Task: estimate the RPBE result for P at the Σ19 (116)[1-10] symmetric tilt grain boundary in bcc Mo (1.63 solute atoms per nm²) (remark: the same calculation in r2SCAN missed its lab check).
Answer: energy change on moving the solute from its most stable bulk Mo site to the most stable segregation site (negative if bound) -2.32 eV